DFT results

When Be4Te3O (space group P-43m, cubic) is calculated with GFN1-xTB (tight binding) (remark: without LO-TO splitting), the highest phonon wavenumber at q = 0 (without LO–TO splitting) is 675 cm⁻¹.
We ran r2SCAN+D3(BJ) on Ti2ZrHfS8 (space group P3m1, trigonal) (-3% axial strain in the [11-20] direction) (remark: without LO-TO splitting) and found that its highest phonon wavenumber at q = 0 (without LO–TO splitting) is 388 cm⁻¹.
When InFrO2 (space group I-42d, tetragonal) is calculated with PET-MAD-S 1.6 (machine-learned potential) (remark: without LO-TO splitting), the highest phonon wavenumber at q = 0 (without LO–TO splitting) is 666 cm⁻¹.
We ran PET-MAD-S 1.6 (machine-learned potential) on Pb2TlRbCl6 (space group R3, rhombohedral) (remark: without LO-TO splitting) and found that its highest phonon wavenumber at q = 0 (without LO–TO splitting) is 248 cm⁻¹.